DFT (PBEsol) gives a carbon-on-nitrogen substitution (site 2 of 4) in Hf3Nb5N8 (space group Pmm2) (site fraction 1/16) a ΔE_sub of 1.58 eV.